vdW-DF3-opt1 run on CaSnPb3S5 [No. 44] (remark: doubtful: it includes the strain energy of another functional's geometry) finished: ΔEf = -0.98 eV atom⁻¹
r2SCAN+D3(BJ) run on ordered InSe2.5S0.5 [No. 1] finished: ΔEf = -0.38 eV atom⁻¹
SevenNet-l3i5 (machine-learned potential) run on TiPtCu2 [P4/mmm] finished: ΔEf = -0.34 eV atom⁻¹
r²SCAN run on VFe4Pd [No. 216] (remark: doubtful) finished: ΔEf = -0.05 eV atom⁻¹
r²SCAN run on Mg7S2Se2Te3 [C2/m] finished: ΔEf = -1.27 eV atom⁻¹
HSE run on ordered Mg0.5Zn0.5S [No. 26] (remark: doubtful: it includes the strain energy of another functional's geometry) finished: ΔEf = -1.24 eV atom⁻¹
r2SCAN+SOC run on TaTiN2 [No. 36] finished: ΔEf = -1.45 eV atom⁻¹
optPBE-vdW run on Mg6Ga2N [No. 225] finished: ΔEf = -0.31 eV atom⁻¹
GGA-PBEsol run on MgPtSi [No. 129] finished: ΔEf = -0.55 eV atom⁻¹
GGA-PBEsol run on MgHfAgZn [No. 216] finished: ΔEf = -0.13 eV atom⁻¹
GGA-PBEsol run on CsAcTeSe [No. 160] finished: ΔEf = -1.61 eV atom⁻¹
LAK run on SnPb5Te6 [No. 162] finished: ΔEf = -0.40 eV atom⁻¹
HSE run on NiPtAl2 [No. 123] finished: ΔEf = -0.90 eV atom⁻¹
GGA-PBEsol run on PtZnSi4N4 [No. 132] finished: ΔEf = 0.70 eV atom⁻¹
HSE run on Sb3As [No. 166] finished: ΔEf = 0.02 eV atom⁻¹
r²SCAN run on HfSi [No. 225] finished: ΔEf = -0.60 eV atom⁻¹ [experimental value: HfSi (Pnma): formation enthalpy = -142 kJ/mol (298 K)]
r2SCAN+D4 run on GaB2P2Sb [No. 156] (remark: doubtful: it includes the strain energy of another functional's geometry) finished: ΔEf = -0.03 eV atom⁻¹
GGA-PBEsol run on CaZnGe [No. 194] finished: ΔEf = -0.56 eV atom⁻¹
HSE run on SnHg3ZnTe5 [R3m] finished: ΔEf = -0.27 eV atom⁻¹
MACE-MPA-0 (machine-learned potential) run on Co2Fe3 [C2/m] finished: ΔEf = -0.01 eV atom⁻¹
MACE-MPA-0 (machine-learned potential) run on NiFe2ZnN [No. 123] finished: ΔEf = -0.17 eV atom⁻¹
RPA@r2SCAN run on Li2TeF6 [P-31m] finished: ΔEf = -2.50 eV atom⁻¹
MS1 run on InB5P3Sb3 [No. 156] finished: ΔEf = 0.07 eV atom⁻¹
DFT-LDA run on SrHfIr2Al [No. 119] finished: ΔEf = -0.74 eV atom⁻¹
r2SCAN+rVV10 run on Ni2As [No. 129] finished: ΔEf = -0.22 eV atom⁻¹
GGA-PBEsol run on LiSn2I5 [No. 5] finished: ΔEf = -0.85 eV atom⁻¹
HSE run on ordered Sc0.875Al0.125N [No. 123] finished: ΔEf = -1.95 eV atom⁻¹
MACE-MPA-0 (machine-learned potential) run on LaIr2Al2B [P4/mmm] finished: ΔEf = -0.70 eV atom⁻¹
r²SCAN run on YSc2AlN4 [Cmmm] finished: ΔEf = -1.84 eV atom⁻¹
GGA-PBEsol run on LiLa2AuO2Se2 [No. 115] finished: ΔEf = -2.21 eV atom⁻¹
WC run on Ba2MgH6 [No. 164] finished: ΔEf = -0.50 eV atom⁻¹
rMS-RPBEl run on ZnPt2In [Pmm2] finished: ΔEf = -0.42 eV atom⁻¹